Calculated properties

Ti3Si5C8 (Pm), neutral Ti vacancy (site 1 of 3), 32-atom cell; r2SCAN meta-GGA; avg. 1NN radial relaxation around the defect (+ outward, − inward): -0.300 Å; largest atomic shift in the host crystal: 1.602 Å